Computed values

Si-I, Au–F complex (Au(Si)–Fᵢ), Q = +1, S = 1/2, point group ~Cs | PBEsol on HSE06 geometries | total gold spin population: 0.10 electrons | total fluorine spin population: 0.01 electrons | total silicon spin population: 0.89 electrons